| Compound | Space group | System | Functional | Result |
|---|---|---|---|---|
| Au2HfPt | P4/mmm, tetragonal | - | HSE06 | K0 173 GPa |
| Ni2SbZn | Fm-3m, cubic | cell parameters taken from MgNi2Sb | OFR2 | density of states within about 0.2 eV of the Fermi energy 0.378 states/eV per atom; average Fermi velocity 6.485 10⁵ m/s; largest local spin magnetic moment μ_spin 0.000 μ_B |